Within r2SCAN+rVV10, a surface Ni atom (bonded to 4 Si, and to C and Al of the adsorbate; 0.4 Å above the adsorbate-free surface's top heavy atom) beside intact adsorbed AlEt3 on clean NiSi(010) (Pnma setting, b the shortest axis) (coverage 0.89 per nm²) (remark: the thin slab distorts; the surface is metastable, as it has a lower form; at best metastable, as a reacted form is lower) is found to have a d<sub>min</sub>(Ni–Si) of 2.26 Å, a maximum Ni–Si bond length of 2.44 Å, a surface–adsorbate Ni–C bond length of 2.10 Å and a surface–adsorbate Ni–Al bond length of 2.45 Å.